Simulation summary

Crystal	Method	Remark	Result
cubic CuBr(100) on top of hexagonal ZnS(10$\bar{1}$0) [4H polytype]	r2SCAN+rVV10	-	work of interfacial separation 0.597 J/m2; shortest interfacial contact distance 2.23 Å; potential step due to the interface dipole 0.106 eV
Fm-3m SrF2(110) on P21/c Ca3WO6(001), fit 3	r2SCAN+rVV10	-	work of interfacial separation 0.930 J/m2; shortest interfacial contact distance 2.22 Å; potential step due to the interface dipole -0.478 eV
cubic YIr$_{2}$(110) on top of TaN(10$\bar{1}$0) (P$\bar{6}$m2)	r2SCAN+rVV10	-	work of interfacial separation 2.97 J/m2; shortest interfacial contact distance 2.03 Å; contact potential difference Φ(YIr$_{2}$) − Φ(TaN) -0.770 eV
cubic Ta(110) on top of cubic CoSi$_{2}$(111)	r2SCAN+rVV10	-	work of interfacial separation 4.38 J/m2; shortest interfacial contact distance 2.44 Å; contact potential difference Φ(Ta) − Φ(CoSi$_{2}$) -0.246 eV
R-3m Ti5Al2C3(0001) on P63mc AlN(0001)B, fit 2	r2SCAN+rVV10	this method failed a lab check: work of separation	work of interfacial separation 4.84 J/m2
cubic LiI(100) on top of tetragonal SnO(001)	r2SCAN+rVV10	-	work of interfacial separation 0.179 J/m2; shortest interfacial contact distance 3.87 Å; potential step due to the interface dipole -0.160 eV
orthorhombic BaSiN$_{2}$(010) on top of orthorhombic MoO$_{3}$(100)	r2SCAN+rVV10	-	work of interfacial separation 1.02 J/m2; shortest interfacial contact distance 2.71 Å; potential step due to the interface dipole -4.66 eV
cubic ZnTe(110) on top of cubic GeTe(100), fit 3	r2SCAN+rVV10	-	work of interfacial separation 0.398 J/m2; shortest interfacial contact distance 2.71 Å; potential step due to the interface dipole 0.342 eV
Fm-3m CaS(100) on P-3m1 Ba3MgNb2O9(01-11)	r2SCAN+rVV10	-	work of interfacial separation 1.62 J/m2; shortest interfacial contact distance 2.47 Å; potential step due to the interface dipole 0.0234 eV
cubic ScF$_{3}$(110) on top of orthorhombic P$_{2}$O$_{5}$(100)	r2SCAN+rVV10	-	work of interfacial separation 0.537 J/m2; shortest interfacial contact distance 2.21 Å; potential step due to the interface dipole 1.40 eV
cubic RbCl(110) on top of tetragonal HgCdTe$_{2}$(100) [zincblende (110)], fit 2	r2SCAN+rVV10	-	work of interfacial separation 0.456 J/m2; shortest interfacial contact distance 2.70 Å; potential step due to the interface dipole -1.51 eV
cubic SiGe(110) on top of monoclinic Zn$_{2}$V$_{2}$O$_{7}$(021)	r2SCAN+rVV10	-	work of interfacial separation 1.78 J/m2; shortest interfacial contact distance 1.65 Å; potential step due to the interface dipole -0.421 eV
cubic MgO(100) on top of orthorhombic SrSnO$_{3}$(010)	r2SCAN+rVV10	-	work of interfacial separation 2.11 J/m2; shortest interfacial contact distance 2.10 Å; potential step due to the interface dipole -0.894 eV
hexagonal BeO(11$\bar{2}$0) on top of rhombohedral YOF(0001)	r2SCAN+rVV10	-	work of interfacial separation 0.937 J/m2; shortest interfacial contact distance 1.62 Å; potential step due to the interface dipole 0.778 eV
cubic RbF(100) on top of hexagonal SrP(10$\bar{1}$0)	r2SCAN+rVV10	-	work of interfacial separation 0.595 J/m2; shortest interfacial contact distance 2.42 Å; potential step due to the interface dipole -2.44 eV
tetragonal ZnSiAs$_{2}$(100) on top of tetragonal K$_{2}$HgO$_{2}$(001)	r2SCAN+rVV10	-	work of interfacial separation 0.145 J/m2; shortest interfacial contact distance 3.49 Å; potential step due to the interface dipole 0.842 eV